Calculated properties

B substituting for Si at the Σ9 (221)[1-10] symmetric tilt grain boundary in diamond-cubic Si, q = 0, 1 solute atom per 1.33 nm² by DD-PBE0 (remark: not checked against measurements; its zero is rough, as the thin grains aren't like the bulk; a carrier is delocalized, so it depends on the cell's size; its electronic state is unsure) → segregation energy from a substitutional site in bulk Si (negative if bound) (most stable site) -0.19 eV